Calculated properties

When MoO3 (Pc) is calculated with r²SCAN, the density is 4.42 g/cm³, the energy above competing phases is 14 meV/atom and the cohesive energy is 5.59 eV/atom. As measured, MoO3 (orthorhombic, Pnma) has a density of 4.692 g/cm³ and a cohesive energy of 2136 kJ/mol (atomization energy at 0 K).